DFT results

Crystal & Symmetry & Theory & Remark & Result \\
\hline
P213 PtAl(100)/Fm-3m TiC(100) & - & r²SCAN+rVV10 & - & work of separation 2.25 J/m²; shortest distance across 2.05 Å; contact potential -0.0378 eV \\
R-3m RbHoS2(10-14)/P63/mmc WSe2(0001) & - & r²SCAN+rVV10 with HSE06 band edges & 4f levels left out & valence offset (film less substrate) -0.159 eV; conduction offset (film less substrate) 1.58 eV \\
I41/a CaMoO4(112)/Pnma YCuS2(100), coincidence cell 2 & - & r²SCAN+rVV10 & - & work of separation 0.818 J/m²; shortest distance across 2.14 Å; interface dipole -0.595 eV \\
Fm-3m Cu(100)/Pca21 ZrO2(100) & - & r²SCAN+rVV10 & - & shortest distance across 2.01 Å; interface dipole 0.169 eV \\
Fm-3m Au(110)/P21/c As2S3(010) & - & r²SCAN+rVV10 with HSE06 band edges & this method failed a lab check: a barrier's change between two metals on one substrate & electron barrier 1.28 eV; hole barrier 1.43 eV \\
Fm-3m NaCl(110) on Fd-3m Ge(110), fit 4 & - & r²SCAN+rVV10 & - & work of separation 0.594 J/m²; shortest distance across 2.65 Å; interface dipole -1.34 eV \\
P4/mbm Mo3B2(100)/Fm-3m Cu(111), coincidence cell 2 & - & r²SCAN+rVV10 & - & work of separation 3.74 J/m²; shortest distance across 2.07 Å; contact potential -0.419 eV \\
bilayer of PtTe & - & r²SCAN+rVV10 & - & normal stiffness 108 GPa/nm; shear stiffness 42.8 GPa/nm; gap between the layers' outermost nuclei 2.74 Å \\
InTi3N2 & No. 194 & r2SCAN meta-GGA & - & energy of formation -1.45 eV per atom \\
amorphous HfO2 covered by Al3Pb & - & r2SCAN meta-GGA & a learned potential made the glass; this method failed a lab check: effective work function on HfO₂ & effective work function 3.44 eV \\
BaMg5Sn2(011) surface & No. 71 & r2SCAN meta-GGA & - & work function 2.24 eV \\
R-3c Ga2O3(01-12)/P3121 GaPO4(10-10), coincidence cell 2 & - & r²SCAN+rVV10 & - & work of separation 1.10 J/m²; shortest distance across 1.82 Å; interface dipole -0.667 eV \\
Ti2NbB4 & No. 44 & r2SCAN meta-GGA & - & calculated band gap 0.00 eV \\
AlP0.25Sb0.75/Hg0.4375Zn0.125Mg0.4375S0.75Te0.25 interface grown on InP(110) & - & HSE06 + spin-orbit coupling & - & hole barrier from the first layer into the second 1.04 eV; calculated first layer's gap 1.12 eV; calculated second layer's gap 1.42 eV \\
TiGe2 on Cd2SeTe(110) & - & r2SCAN meta-GGA & - & interface energy 0.933 J/m² \\
P3121 Te(10-10)/Fm-3m PbS(100) & - & r²SCAN+rVV10 with HSE06 band edges & - & valence offset (film less substrate) -0.0955 eV; conduction offset (film less substrate) -0.127 eV \\